DFT results

formula  symmetry  theory  computed energy band gap [eV]
rhombohedral OsRbF<sub>6</sub>  R-3m  HSE06+SOC  3.28